DFT results

compound; symmetry; functional; remark; calculated band gap [eV]
normal spinel magnesium indate; -; GW (G0W0@r2SCAN); -; 4.13
GdOs2; P63/mmc; r2SCAN; -; 0.00
RhNb6Ta5; Cmmm; r2SCAN; -; 0.00
InFeNa2O4; P2/m; HSE06; -; 3.22
Pd2Zr3Si4; C2/m; HSE06; -; 0.00
Na2PtO3; Fddd; HSE06; -; 3.28
Ca4PSe2Br; P2/m; HSE06; -; 1.65
Ta2CoZn2O8; C2/c; HSE06; -; 4.19
NpLa2N4; Pbam; HSE06; -; 2.06
ZnBa2SbAs; P21/m; r2SCAN+rVV10; -; 0.55
MnLi5Cl8; Cmmm; r2SCAN+U; -; 0.86
La6AlTe2; P-62m; r2SCAN+rVV10; -; 0.00
Na2ZnO2; P21/c; r2SCAN; -; 2.05
WFeNdNaO6; P21; HSE06; 4f levels left out; 2.44
MoAg3Cl8; C222; HSE06; -; 0.00
Sn6TeSe3S2; C2/m; HSE06; -; 0.00
Pd2KS3; R-3m; HSE06; -; 1.79
U3LiK3S8; R-3m; HSE06; -; 2.34
Ir2NbScSb2; Pmn21; HSE06; -; 1.03
ZnBa2AsP; Pmmn; HSE06; -; 0.63
GaCoGe; Pnma; r2SCAN; -; 0.00
cyclopentadienylzirconium tribromide; P-1; HSE06; -; 3.35
LaCa2NaSe4; P2/m; HSE06; -; 2.13
Ge5Si11; Cm; HSE06; -; 1.05
YbBaSi4N7; P63mc; HSE06; -; 3.58
Li2ThSb2; P-3m1; HSE06; -; 0.81
C18H12Dy2O14; P-1; r2SCAN+rVV10; 4f levels left out; 3.23
NaTlCuCl6; C2; HSE06; -; 2.98
MoZnBa2N4; Pmmn; HSE06; -; 2.10
NiTiO3; P1; HSE06; -; 3.65
CeTlF5; Immm; HSE06; -; 3.17
LiKGeCl4; P21/m; HSE06; -; 4.21